First-principles data

PdRuGe (F-43m, No. 216) was studied in r2SCAN, where its mean density of states in a window of roughly ±0.2 eV centred on E_F equals 0.745 states/eV per atom, its average band velocity magnitude at E_F equals 4.895 10⁵ m/s, its shear modulus (VRH average) equals 53.58 GPa, its Young's modulus E in the Hill approximation equals 146.8 GPa, its VRH Poisson's ratio equals 0.370 and its polycrystalline longitudinal sound velocity equals 5.147 km s⁻¹. Within PBE+SOC, HfZrCSi (P4/mmm, No. 123) is found to have a mean density of states in a window of roughly ±0.2 eV centred on E_F of 0.182 states/eV per atom and an average band velocity magnitude at E_F of 4.076 10⁵ m/s. rock-salt hafnium nitride was studied in LDA, where its mean density of states in a window of roughly ±0.2 eV centred on E_F equals 0.293 states/eV per atom and its average band velocity magnitude at E_F equals 11.24 10⁵ m/s. Within PBEsol, fcc zirconium is found to have a mean density of states in a window of roughly ±0.2 eV centred on E_F of 1.418 states/eV per atom, an average band velocity magnitude at E_F of 5.114 10⁵ m/s, a direction-averaged ω_p of 6.886 eV and a ⟨ρλ⟩ (orientational average) of 5.686 10⁻¹⁶ Ω m². LiRhAl2 (Fm-3m, No. 225) was studied in LDA, where its mean density of states in a window of roughly ±0.2 eV centred on E_F equals 0.366 states/eV per atom and its average band velocity magnitude at E_F equals 8.219 10⁵ m/s. Within LDA, TaNb2N3 (P-6m2) is found to have a mean density of states in a window of roughly ±0.2 eV centred on E_F of 0.099 states/eV per atom. TaMoN2 (Pmm2, No. 25) was studied in r2SCAN, where its mean density of states in a window of roughly ±0.2 eV centred on E_F equals 0.375 states/eV per atom and its average band velocity magnitude at E_F equals 4.540 10⁵ m/s. Within r2SCAN, TiGe (P63/mmc) is found to have a mean density of states in a window of roughly ±0.2 eV centred on E_F of 0.271 states/eV per atom, a direction-averaged ω_p of 1.864 eV, a ħω_p,ab of 1.401 eV, a c-axis Drude plasma frequency of 2.548 eV, a ⟨ρλ⟩ (orientational average) of 54.52 10⁻¹⁶ Ω m² and a resistivity–mean free path product in the basal plane of 83.60 10⁻¹⁶ Ω m².